First-principles data

compound & symmetry & method & N(E_F) [per eV per atom] \\
\hline
Sc3ZrIn4 & Pmma & DFT-r2SCAN & 0.52 \\
ScAg4Sn & P6/mmm & DFT-r2SCAN & 0.33 \\
Ba2Pt4ZnIn3 & P-4m2 & DFT-r2SCAN & 0.49 \\
ScHf2B6 & P6/mmm & DFT-r2SCAN & 0.15 \\
MnCrVS4 & Cm & DFT-r2SCAN & 0.081 \\
Ca2Ir3Si5 & C2/c & DFT-r2SCAN & 0.21 \\
CaIr2Ga2 & I4/mmm & DFT-r2SCAN & 0.23 \\
Pd2Cu2Au5 & P-1 & DFT-r2SCAN & 0.28 \\
Sr7Ca2 & P-62m & DFT-r2SCAN & 1.02 \\
Cs3ThU3Se8 & R-3m & r²SCAN+rVV10 & 0.040 \\
Sc4Rh2Ga & R-3m & DFT-r2SCAN & 0.55 \\
Ni9Ga2Ge & P4/mmm & DFT-r2SCAN & 0.55 \\
RuCuZnGa & Pmmm & DFT-r2SCAN & 0.35 \\
La2NiAl7Ge4 & P-421m & DFT-r2SCAN & 0.23 \\
NaTl2Rh3O8 & R3m & DFT-r2SCAN & 0.088 \\
Ti9Te16 & P2/m & r²SCAN+rVV10 & 0.51 \\